DFT results

According to r2SCAN+rVV10, RbPbAs in P3m1 has a minimum Pb–As interatomic distance of 2.82 angstrom and a minimum Rb–As interatomic distance of 3.35 angstrom.
According to r²SCAN, Np(SeO₃)₂ in P2₁/c, #14 has a minimum Se–O interatomic distance of 1.68 angstrom and a minimum Np–O interatomic distance of 2.24 angstrom.
At the r²SCAN level, NaGaH3BP2O10 in C2/c shows a minimum H–O interatomic distance of 0.97 angstrom, a minimum B–O interatomic distance of 1.46 angstrom, a minimum P–O interatomic distance of 1.52 angstrom, a minimum Ga–O interatomic distance of 1.93 angstrom and a minimum Na–O interatomic distance of 2.47 angstrom.
At the r²SCAN level, Ra₂La₂MgTi₃O₁₂ in R3̄m, #166 shows a minimum Ti–O interatomic distance of 1.89 angstrom, a minimum Mg–O interatomic distance of 2.05 angstrom, a minimum La–O interatomic distance of 2.68 angstrom and a minimum Ra–O interatomic distance of 2.85 angstrom.
At the r²SCAN level, MgAg₆Ga₈ in R3̄, #148 shows a minimum Ag–Ga interatomic distance of 2.65 angstrom, a shortest Ga–Ga bond length of 2.66 angstrom and a minimum Mg–Ag interatomic distance of 2.87 angstrom.
According to r²SCAN, IrZnGa₂ in Cmcm, #63 has a minimum Ir–Ga interatomic distance of 2.56 angstrom and a minimum Ir–Zn interatomic distance of 2.62 angstrom.
At the r²SCAN level, Sc₃Pd₄Cu in R3̄m, #166 shows a minimum Sc–Pd interatomic distance of 2.66 angstrom and a minimum Pd–Cu interatomic distance of 2.76 angstrom.
According to r²SCAN, TmRu₂Si₂ in I4/mmm, #139 has a minimum Ru–Si interatomic distance of 2.36 angstrom and a minimum Tm–Ru interatomic distance of 3.14 angstrom.